Computed values

With r²SCAN-D4/SMD//B3LYP-D4, we obtain for the wet-etch reaction in which liquid water breaks the Si-Si bond of silicon modeled as a Si(OH)$_3$-SiF$_3$ cluster (+3 explicit H2O, pure H2O, associative) (remark: this method missed its lab check; the change with temperature is unreliable) a decadic logarithm of the Eyring–Polanyi rate per bond in s⁻¹ at 80 °C in neat water of 2.9 and a decadic logarithm of the Eyring–Polanyi rate per bond in s⁻¹ at 160 °C in neat water of 3.3.

Calculations on outward diffusion of N at the stepped Ir(211) surface (the most weakly bound atom of an adsorbed layer of 9.6 N atoms/nm² (7 per cell), with the others left on the surface, from its most stable site 2.15 to 4.3 Å deep to that up to 2.15 Å deep) with BEEF-vdW on rescaled rev-vdW-DF2 geometries (remark: not checked against measurements) yield an effective barrier for the overall process, ZPE not included of 1.34 eV.

With r2SCAN meta-GGA, we obtain for Ru at the coherent interface of Ir(111) with Ru(0001) (one solute atom per 0.77 nm², matched at 1:1 surface cells, rotated by 0°, Ru strained by 0.5% and 0.5%) (remark: this method missed its lab check; an idealized interface, with no sites tried inside the Ru; the conductor would break within itself first) a solute-induced change in the work of separation per solute atom in the Rice-Wang model, solute on the Ru side after fracture (negative = embrittling) of 1.43 eV and a solute-induced change in work of separation, with the solute on the Ru side after fracture of 0.30 J/m^2.

With r2SCAN meta-GGA, we obtain for beryllium-doped 4H-SiC (P6_3mc) containing 1.3×10²¹ cm⁻³ of substitutional Be_Si (2.78% of that sublattice) (uncharged dopants in a regular array, each on a hexagonal site next to 4 carbon atoms, r2SCAN lattice as before doping, 3m symmetry at the dopant, SOC ignored) (remark: not checked against measurements; another form is close in energy, and other methods may prefer it) a VBM energy of the doped crystal relative to the pristine VBM, after alignment at the host cores of 0.297 eV, a spectral weight P$_{Km}$(k) of the valence band edge state of 58 %, a fraction of the valence band edge state on beryllium of 4.4 %, a VB edge exchange splitting (minority spin minus majority spin) of 0.157 eV, a host-core-aligned shift of the conduction band minimum (CBM) with doping of 0.136 eV and a fraction of spectral weight preserved at the conduction band edge of 99 %.

Calculations on the conversion of adsorbed 1,3-cyclohexadiene into cyclo[CH$_2$CHCHCHCHCH]* and H* on Ru(0001) precovered with 2.9 PF$_3$/nm² (1.02 nm² cell, chd: 1,3-cyclohexadiene) with harmonic transition-state theory on optB88-vdW//rev-vdW-DF2 (remark: the same calculation in rev-vdW-DF2 missed its lab check on clean surfaces' barriers; any barrier to entering the layer is left out; may be too fast, as any rise to the separated fragments isn't counted) yield a decadic logarithm of the reactive sticking coefficient at 300 °C in the absence of blocking by the layer of 0.0.

Calculations on S$_{\mathrm{As}}$–Vac$_{\mathrm{Ga}}$ in gallium arsenide (GaAs) (defect charge 0, total spin 1, approximate point group Cs) with r²SCAN on HSE06 geometries (remark: the ground state is unsure) yield a total spin-up minus spin-down population of the As atoms of 1.70 electrons, a total spin-up minus spin-down population of the Ga atoms of 0.29 electrons and a total spin-up minus spin-down population of the S atoms of 0.01 electrons.

With RPBE on r²SCAN geometries, we obtain for Ge diffusion via vacancies in niobium nitride (NbN) (space group P$\bar{6}$m2) (substituting for N, as a complex with a vacant N site) (remark: the same calculation in r2SCAN missed its lab check; a structure wasn't relaxed in its final electronic state) an activation energy of diffusion at a fixed vacancy concentration of 3.17 eV.

With rev-vdW-DF2, we obtain for the surface reaction SiHI$_3$(ads) → SiI$_3$(ads) + H(ads) on C49-TiSi$_2$(021) with Si termination (lattice parameters a < c < b) (remark: not checked against measurements; the surface itself rearranges; an adsorbate has partly split) a ΔE$_{rxn}$ (species adsorbed separately) of -1.31 eV.

With RPBE, we obtain for substitutional P solute on the Co site at the core of a basal-slip ⟨a⟩ edge dislocation in cobalt (Co) (space group P6$_3$/mmc) (slip vector 1/3⟨11-20⟩, slip plane (0001), line sense along ⟨1-100⟩, linear defect density 1 per 8.7 Å) (remark: the same calculation in r2SCAN missed its lab check in other metals) a binding energy to the dislocation (positive = attractive) of 0.44 eV.

With HSE06 hybrid DFT, we obtain for substitutional nitrogen (N_O) near the interface in an amorphous SiO$_2$-on-InGaZnO$_4$ stack, both layers amorphous (layer: amorphous SiO$_2$, distance from interface 1: 0.3 Å, bonded atoms: 1 In + 1 Si + 1 Zn) (remark: one site in one model; its depth differs with its charge) a net spin polarization N↑ − N↓ in charge state +5 of 0.00 Bohr magnetons, a d$_{min}$ of the N atom (bond to O, q = +5) of 1.224 Å and a Q(N) from IAO analysis, charge state +5 of 0.35 e.

Calculations on In$_{\mathrm{Ga}}$–F$_{\mathrm{i}}$ in gallium nitride (GaN) (charge 0, spin 1/2, about C1 symmetry, nucleus: N with 4 Ga at 1.93 to 1.95 Å, 2.77 Å from the atom with the most spin) with r²SCAN on HSE06 geometries (remark: this charge is never the stable one) yield a ¹⁴N NQCC of -0.34 MHz and a Voronoi spin population of the atom of 0.052 electrons.

Calculations on one H2O molecule in a-As$_2$Se$_3$ (energetically preferred site in one glass model, centered 2.62 Å from the nearest atom of the unperturbed network, closest approach H–Se at 2.44 Å, guest at rest) with r²SCAN+rVV10 (remark: a learned potential made the glass) yield a rigid-host harmonic frequency ω of guest mode 7 (in descending order of frequency) of 190 cm^-1, a rigid-host harmonic frequency ω of guest mode 8 (in descending order of frequency) of 120 cm^-1 and a rigid-host harmonic frequency ω of guest mode 9 (in descending order of frequency) of 50 cm^-1.

With B3LYP-D4/C-PCM, we obtain for the third transition state in the aqueous cleavage of the Si-N bond of Si(NHSiH3)F2-NHSiH3 (a cluster model of silicon nitride) by HF with HCl (3 further explicit waters, etchant at 1 mol/L, its parts already together, associative path; at this point: Si-O forms) an interatomic distance r(Si-N) for the bond to the departing group of 1.856 Å, an imaginary frequency magnitude of 101 cm^-1, a Si···O distance for the bond being formed of 2.969 Å and an entering group–reaction centre–leaving group angle of 65 °.

With binary-encounter-Bethe (BEB) theory on Hartree-Fock orbitals with an ωB97M-V threshold, we obtain for gaseous TiHF2 (name: difluorohydridotitanium) (remark: not checked against measurements) a Maxwellian-averaged ionization rate coefficient at an electron temperature of 2 eV of 8.3e-17 m³/s and a Maxwellian-averaged ionization rate coefficient at an electron temperature of 3 eV of 7.2e-16 m³/s.

Calculations on an H atom (of a hydroxyl; nearest O at 0.975 and 2.28 Å; its O has Zn at 2.04 Å (which has 4 O), Zn at 2.13 Å (4 O), Zn at 2.17 Å (5 O)) at interstitial H (charge +1; as a hydroxyl; nearest metals Zn at 2.4 Å, Zn at 2.4 Å, Zn at 2.5 Å, Zn at 2.8 Å and Zn at 2.8 Å) in amorphous oxide of In and Zn in the atomic ratio 1:5 with HSE06 on r²SCAN geometries (remark: such values missed their lab check, which had only other elements; a learned potential made the glass) yield a ²H C_Q of 0.274 MHz and an asymmetry parameter η of the electric field gradient tensor of 0.01.

Calculations on gaseous Sn3(Me)6S3 in the saturated vapor over solid Sn3(Me)6S3 (molecular crystal, sp. gr. P21/c, Z(primitive) = 8) with r²SCAN-D4//rev-vdW-DF2 (remark: the same calculation in rev-vdW-DF2 missed its lab check on differences between like compounds; melting and decomposition are ignored; this method overstates metal-organics' vapor pressures, on average over tenfold) yield a vapor mole fraction y$_i$ at P$_{sat}$ = 1 Torr of 1.

Calculations on Hf$_{\mathrm{Al}}$–Vac$_{\mathrm{Al}}$ in aluminum nitride (AlN) (charge +1, spin 3/2, about Cs symmetry, nucleus: N with 3 Al at 1.87 to 1.89 Å, with the most spin, mean of 2 alike) with HSE06 hybrid DFT (remark: the ground state is unsure) yield an isotropic hyperfine parameter A$_{iso}$ of ¹⁴N of 9.46 MHz, an axial part b of the ¹⁴N hyperfine interaction (A∥ = a$_{iso}$ + 2b) of 12.5 MHz, a ¹⁴N NQCC of 5.58 MHz, a η$_Q$ of 0.02, a Voronoi spin population of the atom of 0.838 electrons and a s contribution to the site's PAW-sphere spin magnetisation of 0.021 electrons.

With r2SCAN meta-GGA, we obtain for an In atom (with a share of the trapped electrons; neighbours O at 2.14, 2.16, 2.17 and 2.18 Å; nearest metal In at 3.05 Å; 5.47 Å from the defect) at interstitial H (charge -1; as a hydroxyl; nearest metals In at 2.6 Å, In at 2.7 Å, In at 2.7 Å, In at 3.0 Å and In at 3.1 Å) in amorphous oxide of In and Zn in the atomic ratio 5:1 (remark: not checked against measurements; a learned potential made the glass; it may ionize in a larger cell; metals trap two of the electrons, and in HSE06 such forms are almost never as stable as charge +1; includes a lasting rearrangement of the glass; without the cell's charged background, about 0.2 eV higher per unit of positive charge; with the core hole its sign may differ) an In 1s binding energy shift without final-state effects, relative to the In average in the defect-free film of 0.24 eV and an In 1s binding energy shift in the initial-state approximation, relative to the same atom without the defect of -0.08 eV.

Calculations on O-site vacancy in amorphous quaternary In–Ga–Zn–O, In:Ga:Zn = 4:2:3 (N = 168 atoms, sample 1) with HSE06 (relaxed in HSE06) + transition-state theory with r²SCAN prefactors (remark: a learned potential made the glass; not checked against measurements) yield a log10 of the diffusion pre-exponential factor D$_0$ in cm²/s, charge state +2, 100 to 400 °C of -0.2.

Calculations on an I atom (bonded to Si; accepting an H bond from N) of intact adsorbed SiH2I2 on NH$_2$/H-terminated Si(100)-(2×1) (one of each per dimer, all NH$_2$ on the same side of the dimer row) (at a coverage of 0.85/nm²) with PBEsol ΔSCF on r²SCAN+rVV10 geometries (remark: its lab check passed, but had no case like this; at best metastable, as a reacted form is lower) yield a binding energy E$_b$ of the iodine 3d5/2 level with respect to the vacuum level of the surface without adsorbates (calibrated to one measured line) of 623.08 eV.

With r²SCAN on HSE06 geometries, we obtain for Ir$_{\mathrm{i}}$ in alpha-quartz silica (space group P3$_2$21) (charge 0, spin 1/2, about C1 symmetry, nucleus: Ir with 2 O at 1.97 to 2.11 Å and 1 Si at 2.25 Å, part of the defect and with the most spin) a Voronoi spin population of the atom of 0.874 electrons.

Calculations on the recoil ejection of Al from the surface of bare alpha-Al$_2$O$_3$(0001) (kick 50° from the outward normal at a random open azimuth to the outermost Al, which has 3 Al-O bonds to the surface, 1.37 nm² cell at 0 K, single trajectory after a 24.06 eV recoil) with r²SCAN molecular dynamics yield an Al rise (t = 57.26 fs) of 3.52 Å and an Al rise (t = 70.93 fs) of 4.02 Å.

Calculations on a slab of Pca2_1 Hf$_{0.5}$Zr$_{0.5}$O$_2$(111) in contact on both sides with the (111) surface of short-circuited platinum electrodes (6 cation planes thick, ordered alloy, fcc Pt strained to fit the film, abrupt single-domain model, polarization counted from cubic fluorite, with 1/2 O added for each outermost cation at its top interface, polarized away from the top interface) with r²SCAN+rVV10 (remark: not checked against measurements; an electrode reconstructed) yield a bulk-normalized out-of-plane polarization at the film's midplane of 73 %.

With RPBE//rev-vdW-DF2, we obtain for Si$_3$H$_8$* → SiH$_3$SiH$_2$SiH$_2$* + H* on Cl-precovered, Si-terminated tetragonal MoSi$_2$(112) (8.1 Cl/nm²) (A = 1.24 nm²) (remark: the layer has a lower arrangement that the search missed; the surface itself rearranges; the layer rearranges into a higher form than its reference, and a lower one may exist; may include a further rebuilding of the surface; it binds differently on the clean surface) a ΔΔE_TS (covered − clean, each vs. gas phase) of 1.81 eV.

With r2SCAN meta-GGA, we obtain for a Si dangling bond (three O back bonds) near the SiO$_2$/Si(001) interface (model 4) (3.3 Å into the amorphous SiO2 from interface 1, total charge 0, reaction: Si• + H2O → Si-OH + H) (remark: one path at one site in one model; the bonds that change differ from those named; a higher saddle may be missing; only one step of a longer route, starting from an intermediate; not checked against measurements) a reverse energy barrier of 0.60 eV.

With HSE06-D3(BJ)//r²SCAN+rVV10, we obtain for the reaction Sb2(g) → Sb2* (adsorption of a growth species) on hydrogen-terminated (001) surface of InP with 2×2 periodicity (one H atom on each surface dimer, 1.39 nm² cell) (remark: its k-points omit Γ, so the gap may be too wide) a computed slab band gap including surface states, before adsorption of 1.90 eV, a highest occupied level of the slab before adsorption, relative to vacuum of -5.30 eV, a lowest unoccupied level of the slab before adsorption, relative to vacuum of -3.40 eV, a computed slab band gap with the molecule adsorbed of 1.35 eV, a highest occupied level of the slab with the molecule adsorbed, relative to vacuum of -5.14 eV and a LUMO level of the slab with the molecule adsorbed (vacuum level = 0) of -3.79 eV.

With RPBE//rev-vdW-DF2, we obtain for Si2H6 adsorbed on Mo(321) precovered with 1.8 acac per nm² (1.67 nm² cell, acac: acetylacetonate) (remark: the same calculation in rev-vdW-DF2 missed its lab check on clean surfaces; an adsorbed state may be short-lived; only a state on top of the layer, and a chemisorbed one may have been missed; it may split as it lands; the layer has a lower arrangement that the search missed) an adsorption energy E$_{ads}$ (negative = bound) of 0.26 eV.

Calculations on O penetration into Ti$_5$Si$_3$(0001) (Si/Ti termination) (weakest-bound of 5 O adatoms per supercell (10.4 atoms/nm²), from its preferred subsurface site in the top 2.15 Å to its preferred site 2.15 to 4.3 Å below the surface, others still adsorbed) with r²SCAN+rVV10 + harmonic transition-state theory on rescaled rev-vdW-DF2 geometries and vibrations (remark: not checked against measurements; the slab may have a lower magnetic state) yield a decimal logarithm of the rate constant k in reciprocal seconds at 200 °C of -13.3, a decimal logarithm of the rate constant k in reciprocal seconds at 300 °C of -8.7 and a decimal logarithm of the rate constant k in reciprocal seconds at 400 °C of -5.5.

Calculations on an O atom (bonded to 3 In and 1 Ga; 2.06 Å from the defect) at an O vacancy holding one H (charge -1; as H on metal; the missing O was bonded to 2 In and 2 Ga; nearest metals Ga at 1.9 Å, In at 2.1 Å, In at 2.2 Å, Ga at 2.3 Å and Ga at 3.6 Å) in amorphous oxide of In and Ga in the atomic ratio 1:1 with r2SCAN meta-GGA (remark: not checked against measurements; a learned potential made the glass; metals trap two of the electrons, and in HSE06 such forms are almost never as stable as charge +1; without the cell's charged background, about 0.2 eV higher per unit of positive charge; with the core hole its sign may differ) yield an O 1s binding energy shift without final-state effects, relative to the O average in the defect-free film of 0.38 eV and an O 1s binding energy shift in the initial-state approximation, relative to the same atom without the defect of 0.92 eV.

Calculations on an ordered monolayer of the thiol C7H8S (R-SH → RS* + ½ H2, R = benzyl) on bare (111)-oriented rhodium surface (molecules packed at 4.6 per nm², 2 to a cell) with rev-vdW-DF2 (remark: this kind of calculation missed its lab check) yield a height of the monolayer's topmost atom above that of the uncoated surface, excluding hydrogen atoms of 7.1 Å.

With PBEsol ΔSCF on r²SCAN+rVV10 geometries, we obtain for a Cl atom (in ClH2Si; bonded to Si, and to Cu of the surface) of reacted SiH2Cl2 (split into ClH2Si (on Cu and O) and Cl (on Cu)) on bare Cu2O(111) (coverage 0.81 per nm²) (remark: not checked against measurements; another termination may be more stable; the surface is metastable, as it has a lower form; includes a rearrangement of the slab; other products may be lower) a ΔBE(Cl 2p3/2) vs. Cl bonded to Si in SiH$_2$Cl$_2$(g) of -1.15 eV.

Calculations on cleavage of the AlH–acac bond of adsorbed AlH(acac) on the Al-terminated (100) surface of NiAl (acac: acetylacetonate) with r²SCAN+rVV10//rev-vdW-DF2 (remark: the same calculation in rev-vdW-DF2 missed its lab check) yield a transition-state energy relative to the adsorbed reactant of 1.00 eV.